Calculated properties

| compound | space group | case | experimental value | method | remark | E_vac − E_VBM [eV] |
|---|---|---|---|---|---|---|
| GeS | - | isolated sheet | - | MS2 | - | 5.18 |
| InN2Sc(110) surface | P4/mmm | 11.4 Å thick film | - | HSE06 | - | 4.17 |
| AlGa2N3 | Fmm2 | isolated sheet, number of layers: 3 | - | r2SCAN+rVV10 | - | 5.76 |
| A-type Lu2O3(0001) surface | - | 11.4 Å thick film | - | rSCAN | - | 6.81 |
| BiSbSeTe2 | R3m | isolated sheet, number of layers: 3 | - | PBE+D3(BJ) | doubtful | 4.73 |
| AlAsInP(11-20) surface | R3m | 4.1 Å thick film | - | PBE+D3(BJ) | - | 5.43 |
| Ge4SSnTe4(010) surface | Cm | 8.4 Å thick film | - | WC | - | 4.82 |
| ClCuPSb | P3m1 | isolated sheet, 1 monolayer | - | PBE+D3(BJ) | doubtful | 6.17 |
| ScInSb2Te6 | - | sheet | - | HSEsol | doubtful | 5.25 |
| B1 ClLi(110) surface | - | 5.4 Å thick film | - | HSE06@PBE | - | 7.33 |
| Na2MnCl4 | Pbam | (010) surface, 11.8 Å film | - | PBEsol | - | 5.35 |
| SiO2 | Pna21 | (010) surface, 14.2 Å film | SiO2 (amorphous): ionisation energy = 9.4 eV | PBE | - | 8.05 |